Simulation summary

Q: What does rev-vdW-DF2 give for the band of the antisymmetric C-H stretch of CH3 bonded to Al (8 modes per cell) at the reacting site after the step O-SiMe3* + Al2Me6 → O-Al2Me5* + SiMe4 (earlier: SiMe3(NMe2) binds at O-H and loses NMe2 as HNMe2) on Q³ α-cristobalite SiO₂(101) surface (4.9 SiOH nm⁻²) (1.6 nm² cell) (remark: not checked against measurements; the product may have lower forms)?
A: The IR intensity per cell from the dynamic dipole normal to the surface is 34 km/mol.